Computed values

Within r²SCAN+rVV10, a neutral Se atom on Ge's site in Ge(110):H (1.36 nm² simulation cell) (remark: the dopant has lost some of that site's bonds) is found to have a bond-averaged d(Se–host) for Se in the surface atomic layer of 2.52 angstrom and a ⟨d(Se–host)⟩, top layer, site's H removed of 2.43 angstrom.